First-principles data

With DFT-HSE06, we obtain for Cs2I6LiY (Fm-3m) a calculated electronic band gap of 4.1 eV.
With DFT-HSE06, we obtain for CrGeRh2 (I4/mmm) a calculated electronic band gap of 0.0 eV.
With HSE06+D3, we obtain for CSe2 (P4_2/mnm) (under 0.5 GPa pressure) (remark: doubtful) an electron effective mass of 1.13 m_e.
Calculations on ILaNiO6 (P312) with HISS (remark: without LO-TO splitting) yield a highest optical phonon frequency at Γ of 796 cm-1.